Computed values

When C18H20N6O10 (C2) is calculated with r2SCAN+rVV10, the closest C–C contact distance is 1.38 Å. We ran DFT-r2SCAN on Pt4Ni5Co2 (C2/m, monoclinic) and found that its closest Ni–Ni contact distance is 2.46 Å, its minimum cobalt–nickel bond distance d_min is 2.48 Å and its minimum nickel–platinum bond distance d_min is 2.53 Å. We ran DFT-r2SCAN on BiAu4 (Imma, orthorhombic) and found that its closest Au–Au contact distance is 2.78 Å and its minimum gold–bismuth bond distance d_min is 3.01 Å. We ran DFT-r2SCAN on NiRh4CuGa2 (P4/mmm) and found that its minimum nickel–rhodium bond distance d_min is 2.56 Å, its minimum rhodium–gallium bond distance d_min is 2.56 Å and its minimum rhodium–copper bond distance d_min is 2.58 Å.